First-principles data

## Fe2Co3Ni3 (space group P-4m2)
GGA-PBE results
density of states within about 0.4 eV of the Fermi energy: 0.855 states/eV per atom
DOS spin polarization near E_F: -42.03 %
largest on-site spin moment: 2.691 Bohr magnetons

## IrPdGe (space group P4/nmm)
r²SCAN results
density of states within about 0.4 eV of the Fermi energy: 0.604 states/eV per atom

## MoRu3 (space group P63/mmc)
revPBE results
density of states within about 0.4 eV of the Fermi energy: 0.955 states/eV per atom

## tetragonal MoH (space group P4_2/mmc, No. 131), F(H), 25% F-doped
r²SCAN results
density of states within about 0.4 eV of the Fermi energy: 0.479 states/eV per atom

## PdTiMoS6 (space group Cm), As substituting for S (site 4 of 6), 1 in 18
r²SCAN+D3(BJ) results
density of states within about 0.4 eV of the Fermi energy: 0.241 states/eV per atom

## GeSi2C3 (space group Cm)
GFN1-xTB (tight binding) results
density of states within about 0.4 eV of the Fermi energy: 0.235 states/eV per atom

## ZrSi2 (space group C2/c), Y substituting for Zr, 1 in 10
GGA-PBEsol results
density of states within about 0.4 eV of the Fermi energy: 0.220 states/eV per atom

## cubic KBa3 (space group Fm-3m, No. 225)
LDA results
density of states within about 0.4 eV of the Fermi energy: 1.550 states/eV per atom
alloy formation energy referenced to the Im-3m phases of potassium and barium: 123.6 meV per atom

## cubic LuSc3S4 (space group Pm-3m, No. 221)
GGA-PBEsol results
density of states within about 0.4 eV of the Fermi energy: 0.509 states/eV per atom

## trigonal TaWS2Se2 (space group P3m1, No. 156), neutral V(Ta), supercell of 24 atoms
PBE+D3(BJ) results
density of states within about 0.4 eV of the Fermi energy: 0.251 states/eV per atom

## Y8Cl7F, nanosheet
GGA-PBEsol results
remark: doubtful
density of states within about 0.4 eV of the Fermi energy: 1.082 states/eV per atom

## WRe (space group Cmmm), Mn substituting for W, 6.25% Mn
LDA results
density of states within about 0.4 eV of the Fermi energy: 0.827 states/eV per atom
DOS spin polarization near E_F: 2.96 %
cell spin magnetic moment: 2.483 Bohr magnetons
largest on-site spin moment: 2.475 Bohr magnetons

## tetragonal NbZrO4 (space group P-4m2, No. 115)
GGA-PBEsol results
remark: doubtful
density of states within about 0.4 eV of the Fermi energy: 0.502 states/eV per atom

## trigonal In3AsSb2 (space group P3m1, No. 156), Mg(In) (next to 1 As and 3 Sb), 1 of 12 replaced
GGA-PBE results
density of states within about 0.4 eV of the Fermi energy: 0.154 states/eV per atom

## tetragonal HfTi2N3 (space group I4/mmm, No. 139), neutral V(N) (next to 4 Hf and 2 Ti), supercell of 30 atoms
GGA-PBEsol results
density of states within about 0.4 eV of the Fermi energy: 0.393 states/eV per atom

## rhombohedral HfZrC2 (space group R-3m, No. 166), Cl(C), 1 of 32 replaced
GGA-PBEsol results
remark: doubtful: the k-mesh, or the interpolation on it, may be too coarse
density of states within about 0.4 eV of the Fermi energy: 0.177 states/eV per atom

## hexagonal SrAu5 (space group P6/mmm, No. 191), neutral V(Au) (6-fold site), supercell of 36 atoms
GGA-PBEsol results
density of states within about 0.4 eV of the Fermi energy: 0.346 states/eV per atom

## rock salt nickel oxide, Al(Ni), 25% Al-doped
GGA-PBEsol results
remark: not the ground state
density of states within about 0.4 eV of the Fermi energy: 0.691 states/eV per atom

## tetragonal Mg4PbP2As2 (space group P4/mmm, No. 123), neutral V(P), supercell of 36 atoms
GGA-PBEsol results
remark: doubtful: the cells may differ in a second way, such as a distortion that only some of them made, so their differences needn't come from the stated change
density of states within about 0.4 eV of the Fermi energy: 0.254 states/eV per atom

## Cu3Au-type TiZn3, Zr(Ti), 25% Zr-doped
GGA-PBE results
density of states within about 0.4 eV of the Fermi energy: 0.721 states/eV per atom

## hexagonal MgGa3 (space group P6_3/mmc, No. 194), Pb(Mg), 1 of 6 replaced
AM05 results
density of states within about 0.4 eV of the Fermi energy: 0.423 states/eV per atom

## trigonal Pt2Se3Te (space group P-3m1, No. 164), neutral Se(Pt) (site 1 of 3), supercell of 36 atoms
PBE+D3(BJ) results
density of states within about 0.4 eV of the Fermi energy: 0.330 states/eV per atom

## trigonal SnSi3Ge4 (space group P3m1, No. 156)
GFN1-xTB (tight binding) results
density of states within about 0.4 eV of the Fermi energy: 0.122 states/eV per atom

## Sn2Te3Se, nanosheet
r²SCAN+D3(BJ) results
density of states within about 0.4 eV of the Fermi energy: 0.265 states/eV per atom